First-principles data

Q: What does MACE-MPA-0 (machine-learned potential) give for CdBeSeTe (P3m1, trigonal)?
A: The volume is 26 Å³/atom.

Q: What does rev-vdW-DF2 give for ScB7N8 (Cmm2, orthorhombic)?
A: The volume is 9 Å³/atom.

Task: estimate the PBE result for ZrTi3O8 (C222, orthorhombic) (ε_biax = -1.5% in the (010) plane).
Answer: volume 12 Å³/atom

Q: What does PBEsol give for BAlN2 (C2, monoclinic)?
A: The volume is 9 Å³/atom.

Q: What does PET-OMat-S+D3(BJ) (machine-learned potential) give for Sr2ZrTiO6 (Fm-3m, cubic) (ε_biax = +1% in the (111) plane)?
A: The volume is 13 Å³/atom.

Task: estimate the GFN1-xTB (tight binding) result for AlGa3N4 (Cm, monoclinic) (ordered Cm structure with 42% unlike-atom pairs).
Answer: volume 13 Å³/atom

Q: What does PBE give for Sn2Ge3 (R-3m, rhombohedral)?
A: The volume is 29 Å³/atom.

Task: estimate the PBE result for Li3PS4 (I-42m, tetragonal) (at 5 gigapascals).
Answer: volume 18 Å³/atom